Simulation summary

Crystal	Symmetry	System	Functional	Result	expt.
AgCu2In	F-43m	at 6 GPa	WC	volume 14.6 Å³/atom	-
TiNbMo2N4	Cm	-	DFT-LDA	density of states within about 0.2 eV of the Fermi level 0.450 states/eV per atom	-
Sc2HfO5	Cmc21, no. 36	uniaxial strain ε = -2.4% along [100]	GGA-PBEsol	lattice constant a 3.837 Å; lattice constant b 10.46 Å; lattice constant c 10.47 Å; density 5.512 g/cm³; mean distance to the nearest neighbour 2.020 Å; shortest distance from O to its first shell of neighbours 1.984 Å	-
L11 PtCu	R-3m	at 12 GPa	GGA-PBEsol	lattice constant a 2.657 Å; lattice constant c 12.55 Å; density 16.79 g/cm³; mean distance to the nearest neighbour 2.594 Å; shortest distance from Pt to its first shell of neighbours 2.594 Å; longest distance from Pt to its first shell of neighbours 2.657 Å	PtCu (L1_1 (rhombohedral, ordered), R-3m) at ambient pressure: a = 2.7, c = 12.9 Å; PtCu (hongshiite, R-3m) at ambient pressure: density 15.75 g/cm³
IrMoNi2Si4	Pm, no. 6	lattice fixed to that of IrCoNi2Si4	GGA-PBEsol	mean distance to the nearest neighbour 2.309 Å; mean distance from the Mo site to its 10 nearest neighbours 2.542 Å	-
4H-zinc sulfide	-	P63mc starting geometry	r2SCAN meta-GGA	energy relative to the Cm structure 0.28 meV/atom	-
cubic perovskite CaVO3	-	under 6 GPa pressure	CHGNet 0.3.0 (machine-learned potential)	volume 11.1 Å³/atom	-
Hf5ZrCN5	Cm, no. 8	uniaxial strain ε = -2.4% along [001]	r2SCAN+rVV10	density of states within about 0.4 eV of the Fermi level 0.269 states/eV per atom	-
cubic niobium nitride	-	under 5 GPa pressure	GGA-PBE	lattice constant a 4.400 Å; density 8.339 g/cm³; mean distance to the nearest neighbour 2.200 Å; shortest distance from N to its first shell of neighbours 2.200 Å; longest distance from N to its first shell of neighbours 2.200 Å; change in volume -1.557 %	NbN (B1 (NaCl), Fm-3m) at ambient pressure: density 8.43 g/cm³; NbN (NaCl type, Fm-3m) at ambient pressure: a = 4.392 Å
wurtzite magnesium selenide	P63mc, no. 186	-	PBEsol+D3	hole mass (harmonic mean over directions) 0.501 m_e	-
LaCo4B	P6/mmm	-	GGA-PBE	largest spin moment on one atom 1.640 μB	-
ordered Zr0.5Ti0.5Si	Cmmm, no. 65	-	r2SCAN meta-GGA	density of states within about 0.2 eV of the Fermi level 0.495 states/eV per atom	-